DFT (r2SCAN) run on Zr6AlGa2N3 (space group C2/m) finished: softest optical mode frequency at q = 0 (negative if unstable) = 75.35 cm⁻¹